HfZr4Zn5 (P4/mmm), (110) surface, 4.6 Å film by SOGGA -> density of states within about 0.2 eV of the Fermi level 0.950 states/eV per atom
matlockite-type BaFI (P4/nmm) by PBEsol -> calculated band gap 3.78 eV
intermetallic Tb2Ni2Sn (P4/mbm), (100) surface plane, 3.6 Å thick layer by PBEsol+DMFT -> largest lasting moment of a d shell in the paramagnet 0.036 μB, largest instantaneous moment of a d shell 0.997 μB, mass enhancement of the quasiparticles 1.071
MgPb6S7 (magnesium lead sulfide) (P-1), neutral lead vacancy (site 2 of 3), 28-atom cell, chemical potentials of the pure elements by rev-vdW-DF2 (remark: doubtful: it includes the strain energy of another functional's geometry) -> formation energy 2.53 eV
Ga2Al2BAs5 (R3m), (11-20) surface, 7.8 Å film by r²SCAN+rVV10 -> surface energy 0.78 J/m²
intermetallic Pd5Al6 (C2/m), neutral palladium antisite on the aluminum site (13-fold site), supercell of 33 atoms by HISS -> density of states within about 0.4 eV of the Fermi level 0.277 states/eV per atom
SrRhPdP2 (strontium rhodium palladium phosphide) (I-4m2), indium substituting for palladium, 1 out of 5 by HSE06 (remark: doubtful: it includes the strain energy of another functional's geometry) -> substitution energy 1.94 eV
WMoC2 (Imm2), Se substituting for C (next to 4 Mo and 2 W), 1 in 16 by PBEsol -> density of states within about 0.4 eV of the Fermi level 0.188 states/eV per atom
ordered Ga0.75Al0.25N (R3m), arsenic substituting for nitrogen (site 4 of 4), 1 out of 16 by ωB97X -> calculated widest gap near the Fermi level 6.963 eV, calculated gap between filled and empty levels 6.963 eV [measured: Ga0.75Al0.25N (alloy, amorphous): optical gap 4.1 eV (film, from transmission cutoff near 300 nm, UV-visible transmission)]
NpIrSn (P-62m), (10-10) surface, 6.3 Å film by optPBE-vdW -> net magnetic moment 1.19 μB per atom
LiAuBr2 (lithium gold bromide) (R-3m) by PBEsol+D3 (remark: doubtful: it relaxed to a cell whose proportions differ from the given one's by over 8%) -> mean electron effective mass 0.36 electron masses
Ruddlesden-Popper Ba2ZrO4, bismuth substituting for barium, 1 out of 10 by PBEsol -> substitution energy 5.14 eV
SnSiO3 (R-3), neutral tin vacancy, supercell of 30 atoms by r2SCAN -> mean outward shift of the defect site's first shell of neighbours 0.092 Å, largest shift of a host atom 0.111 Å
intermetallic MnCuGa (P6_3/mmc), (11-20) surface plane, 8.2 Å thick layer by r2SCAN -> surface energy 1.43 J/m²
WCo8 (I4/mmm), (001) surface, 7.0 Å film by HSE06 (remark: doubtful) -> work function 4.12 eV
Ba2Pd5B4 (barium palladium boride) (C2/m), carbon substituting for boron (9-fold site), 1 out of 12 by r2SCAN -> density of states within about 0.4 eV of the Fermi level 0.245 states/eV per atom
Ta3Te2 (tantalum telluride) (I4/mmm) by r²SCAN+rVV10 (remark: doubtful: it includes the strain energy of another functional's geometry) -> formation energy -0.27 eV per atom
wadsleyite (Mg2SiO4) (Imma), sodium substituting for magnesium (site 1 of 3), 1 out of 8 by r2SCAN -> substitution energy 4.77 eV
CaH2PbO2Br2 (Cm), (010) surface, 7.8 Å film by LDA -> calculated smallest direct gap 3.320 eV
La3BiO (lanthanum bismuth oxide) (R-3m), boron substituting for oxygen, 1 out of 7 by PBEsol -> density of states within about 0.4 eV of the Fermi level 0.962 states/eV per atom
intermetallic W2Ru3Ir3 (Pm), neutral tungsten vacancy (site 1 of 2), supercell of 32 atoms by HSE06 -> density of states within about 0.4 eV of the Fermi level 0.530 states/eV per atom
Ti2NbB4 (titanium niobium boride) (Immm), neutral niobium vacancy, 35-atom cell, chemical potentials of the pure elements by r²SCAN+rVV10 -> formation energy 5.43 eV
intermetallic VCr (Cmmm), (010) surface plane, 4.1 Å thick layer by LDA (VWN) -> density of states within about 0.2 eV of the Fermi level 1.624 states/eV per atom
SnTe3 (tin telluride) (P4/nmm) by r2SCAN -> formation energy -0.08 eV per atom